Q: What does r2SCAN give for AmSi2 (I41/amd)?
A: The Am 6d electron count per atom (filled states) is 2.3, the centroid of the occupied Am 6d PDOS (E$_{F}$ = 0) is -3.51 eV, the Am 5f electron count per atom (filled states) is 6.6, the centroid of the occupied Am 5f PDOS (E$_{F}$ = 0) is -0.79 eV, the Si 3p electron count per atom (filled states) is 2.7 and the centroid of the occupied Si 3p PDOS (E$_{F}$ = 0) is -3.96 eV.

Q: What does r2SCAN+rVV10 give for C$_{7}$H$_{5}$Br$_{2}$NO$_{2}$ (No. 2)?
A: The N 2p electron count per atom (filled states) is 3.2, the N 2p-band center vs. VBM (occupied states) is -5.01 eV, the Br 4p electron count per atom (filled states) is 5.0 and the Br 4p-band center vs. VBM (occupied states) is -2.65 eV.

Task: estimate the r2SCAN+rVV10 result for C$_{21}$H$_{21}$ClSn (No. 146).
Answer: Sn 5s electron count per atom (filled states) 1.1, Sn 5s-band center vs. VBM (occupied states) -6.88 eV, Sn 5p electron count per atom (filled states) 1.7, C 2p electron count per atom (filled states) 3.2, H 1s electron count per atom (filled states) 0.7 and H 1s-band center vs. VBM (occupied states) -5.37 eV

Task: estimate the r2SCAN result for LaInS$_{3}$ (No. 62).
Answer: S 3p electron count per atom (filled states) 4.7 and S 3p-band center vs. VBM (occupied states) -2.38 eV

Task: estimate the r2SCAN+rVV10 result for C$_{6}$H$_{8}$Br$_{2}$Cl$_{4}$N$_{4}$Pd (No. 15).
Answer: H 1s electron count per atom (filled states) 0.6, H 1s-band center vs. VBM (occupied states) -7.80 eV, Br 4p electron count per atom (filled states) 4.9, Br 4p-band center vs. VBM (occupied states) -2.97 eV, Cl 3p electron count per atom (filled states) 5.5 and Cl 3p-band center vs. VBM (occupied states) -2.10 eV

Task: estimate the r2SCAN result for La$_{3}$PdPt$_{2}$In$_{3}$ (No. 189).
Answer: La 5d electron count per atom (filled states) 2.1, centroid of the occupied La 5d PDOS (E$_{F}$ = 0) -2.47 eV, La 4f electron count per atom (filled states) 0.2, centroid of the occupied La 4f PDOS (E$_{F}$ = 0) -1.86 eV, Pd 4d electron count per atom (filled states) 9.3 and centroid of the occupied Pd 4d PDOS (E$_{F}$ = 0) -3.22 eV

Task: estimate the r2SCAN+rVV10 result for LiInSe$_{2}$ (lithium indium diselenide) (No. 33).
Answer: In 5s electron count per atom (filled states) 1.0, In 5s-band center vs. VBM (occupied states) -5.48 eV, In 5p electron count per atom (filled states) 1.6, Se 4p electron count per atom (filled states) 4.8 and Se 4p-band center vs. VBM (occupied states) -1.58 eV

Q: What does r2SCAN give for Sc$_{4}$S (No. 166)?
A: The Sc 3d electron count per atom (filled states) is 1.9, the centroid of the occupied Sc 3d PDOS (E$_{F}$ = 0) is -1.31 eV, the S 3p electron count per atom (filled states) is 4.7 and the centroid of the occupied S 3p PDOS (E$_{F}$ = 0) is -5.40 eV.

Q: What does r2SCAN give for BiGaAsO$_{6}$ (No. 163)?
A: The Bi 6s electron count per atom (filled states) is 1.6, the centroid of the occupied Bi 6s PDOS (E$_{F}$ = 0) is -8.76 eV, the Bi 6p electron count per atom (filled states) is 1.2, the centroid of the occupied Bi 6p PDOS (E$_{F}$ = 0) is -4.78 eV, the Ga 4s electron count per atom (filled states) is 0.5 and the centroid of the occupied Ga 4s PDOS (E$_{F}$ = 0) is -6.59 eV.

Q: What does r2SCAN+rVV10 give for KGe$_{5}$Br$_{11}$ (No. 12)?
A: The K 3p electron count per atom (filled states) is 6.0, the K 3p-band center vs. VBM (occupied states) is -13.25 eV, the Ge 4s electron count per atom (filled states) is 2.0, the Ge 4s-band center vs. VBM (occupied states) is -6.33 eV, the Ge 4p electron count per atom (filled states) is 1.6 and the Br 4p electron count per atom (filled states) is 5.3.

Task: estimate the r2SCAN result for Zr$_{4}$AlC$_{2}$Se (No. 187).
Answer: Se 4p electron count per atom (filled states) 4.6 and centroid of the occupied Se 4p PDOS (E$_{F}$ = 0) -4.60 eV

Task: estimate the r2SCAN result for FePt$_{8}$Zn$_{2}$ (No. 12).
Answer: Fe 3d electron count per atom (filled states) 6.4, centroid of the occupied Fe 3d PDOS (E$_{F}$ = 0) -3.93 eV, Pt 5d electron count per atom (filled states) 9.1, centroid of the occupied Pt 5d PDOS (E$_{F}$ = 0) -3.44 eV, Zn 3d electron count per atom (filled states) 10 and centroid of the occupied Zn 3d PDOS (E$_{F}$ = 0) -7.35 eV

Q: What does r2SCAN give for Sc3Mg2Co (Cmmm)?
A: The Sc 3d electron count per atom (filled states) is 1.9, the centroid of the occupied Sc 3d PDOS (E$_{F}$ = 0) is -1.50 eV, the Co 3d electron count per atom (filled states) is 8.0 and the centroid of the occupied Co 3d PDOS (E$_{F}$ = 0) is -2.15 eV.

Q: What does r2SCAN give for ScAg$_{3}$Zn$_{2}$ (No. 194)?
A: The Sc 3d electron count per atom (filled states) is 2.0, the centroid of the occupied Sc 3d PDOS (E$_{F}$ = 0) is -1.89 eV, the Ag 4d electron count per atom (filled states) is 9.8, the centroid of the occupied Ag 4d PDOS (E$_{F}$ = 0) is -5.15 eV, the Zn 3d electron count per atom (filled states) is 10 and the centroid of the occupied Zn 3d PDOS (E$_{F}$ = 0) is -7.55 eV.

Q: What does r2SCAN+rVV10 give for C12H32Br2CuO10 (P-1)?
A: The O 2p electron count per atom (filled states) is 4.7, the O 2p-band center vs. VBM (occupied states) is -4.53 eV, the Br 4p electron count per atom (filled states) is 5.6 and the Br 4p-band center vs. VBM (occupied states) is -1.14 eV.

Task: estimate the r2SCAN result for Ca$_{5}$Zn$_{2}$Al (No. 140).
Answer: Zn 3d electron count per atom (filled states) 10, centroid of the occupied Zn 3d PDOS (E$_{F}$ = 0) -7.33 eV, Al 3p electron count per atom (filled states) 3.7 and centroid of the occupied Al 3p PDOS (E$_{F}$ = 0) -1.04 eV